DFT results

| compound | symmetry | functional | tuned percentage of short-range HF exchange [%] | spread of the Wannier function used for tuning [Å²] |
|---|---|---|---|---|
| orthorhombic aluminum niobium bromide AlNbBr₈ | Cmcm, no. 63 | an optimally tuned hybrid (PBE-based) | 51.3 | 1.73 |